DFT results

According to r2SCAN+rVV10, a freestanding (111)-oriented HfO2 thin film 2 cation layers thick, cut from the ferroelectric orthorhombic Pca2_1 phase (top and bottom surfaces each losing 4 O per 45 Å² cell and gaining 2 F per O lost, polar direction c) (remark: not checked against measurements; it may have no barrier to the lower form; only metastable) has a ⟨q_Bader⟩ of cations in cation layer 1 (numbered from the surface that P points to) of 2.72 e and a ⟨q_Bader⟩ of cations in cation layer 2 (numbered from the surface that P points to) of 2.74 e. At the r2SCAN+rVV10 level, free-standing rs-MgO(100) (bulk space group Fm-3m, thickness of 8 cation layers) (2×2 supercell, 4 HF adsorbed on each surface per 35 Å² cell) (remark: not checked against measurements) shows a ⟨q_Bader⟩ of cations in cation layer 1 (surface layer = 1, average of both faces) of 1.69 e, a ⟨q_Bader⟩ of cations in cation layer 2 (surface layer = 1, average of both faces) of 1.68 e, a ⟨q_Bader⟩ of cations in cation layer 3 (surface layer = 1, average of both faces) of 1.67 e and a ⟨q_Bader⟩ of cations in cation layer 4 (surface layer = 1, average of both faces) of 1.67 e. At the r2SCAN+rVV10 level, an unsupported (11-20) nanosheet of 10 cation layers taken from the wurtzite polymorph of GaN (P6_3mc) (H2O coverage of 3 per 29 Å² on each side) (remark: not checked against measurements) shows a ⟨q_Bader⟩ of cations in cation layer 1 (surface layer = 1, average of both faces) of 1.81 e, a ⟨q_Bader⟩ of cations in cation layer 2 (surface layer = 1, average of both faces) of 1.70 e, a ⟨q_Bader⟩ of cations in cation layer 3 (surface layer = 1, average of both faces) of 1.63 e, a ⟨q_Bader⟩ of cations in cation layer 4 (surface layer = 1, average of both faces) of 1.62 e and a ⟨q_Bader⟩ of cations in cation layer 5 (surface layer = 1, average of both faces) of 1.62 e. According to r2SCAN+rVV10, an isolated (11-20)-oriented La2O3 film with 12 cation layers, taken from the hexagonal P-3m1 structure (indices in the a, b, c = 3.9, 3.9, 6.1 Å setting, adsorbate-free) (remark: not checked against measurements) has a ⟨q_Bader⟩ of cations in cation layer 1 (surface layer = 1, average of both faces) of 2.03 e, a ⟨q_Bader⟩ of cations in cation layer 2 (surface layer = 1, average of both faces) of 2.08 e, a ⟨q_Bader⟩ of cations in cation layer 3 (surface layer = 1, average of both faces) of 2.08 e, a ⟨q_Bader⟩ of cations in cation layer 4 (surface layer = 1, average of both faces) of 2.08 e, a ⟨q_Bader⟩ of cations in cation layer 5 (surface layer = 1, average of both faces) of 2.08 e and a ⟨q_Bader⟩ of cations in cation layer 6 (surface layer = 1, average of both faces) of 2.08 e. According to r2SCAN+rVV10, a free-standing (201) slab of antipolar orthorhombic (Pbca) ZrO2 with 8 cation layers (Miller indices referred to a 10.1 × 5.3 × 5.1 Å cell, 6 H2O adsorbed per 75 Å² surface cell on each side) (remark: not checked against measurements) has a ⟨q_Bader⟩ of cations in cation layer 1 (surface layer = 1, average of both faces) of 2.68 e, a ⟨q_Bader⟩ of cations in cation layer 2 (surface layer = 1, average of both faces) of 2.68 e, a ⟨q_Bader⟩ of cations in cation layer 3 (surface layer = 1, average of both faces) of 2.68 e and a ⟨q_Bader⟩ of cations in cation layer 4 (surface layer = 1, average of both faces) of 2.68 e. At the r2SCAN+rVV10 level, a free-standing (210) film of 4 cation layers cut from brookite (Pbca) TiO2 (indexed on a 9.2 × 5.4 × 5.1 Å cell, with 7 H2O taken up on each face per 73 Å² cell) (remark: not checked against measurements) shows a ⟨q_Bader⟩ of cations in cation layer 1 (surface layer = 1, average of both faces) of 2.35 e and a ⟨q_Bader⟩ of cations in cation layer 2 (surface layer = 1, average of both faces) of 2.35 e. At the r2SCAN+rVV10 level, a free-standing (101) film of 6 cation layers cut from rutile (P42/mnm) GeO2 (2×1 cell, with 1 × (O replaced by 2 F) on each face per 46 Å² cell) (remark: not checked against measurements) shows a ⟨q_Bader⟩ of cations in cation layer 1 (surface layer = 1, average of both faces) of 2.51 e, a ⟨q_Bader⟩ of cations in cation layer 2 (surface layer = 1, average of both faces) of 2.59 e and a ⟨q_Bader⟩ of cations in cation layer 3 (surface layer = 1, average of both faces) of 2.59 e.